Simulation summary

## 4H-SiC in P63mc, Ti on C's site, 4H polytype, hexagonal (h) C site, charge +2, Ti relaxed off the site, like an interstitial beside a vacancy
r2SCAN results
off-centre shift of titanium relative to the lattice site: 1.55 Å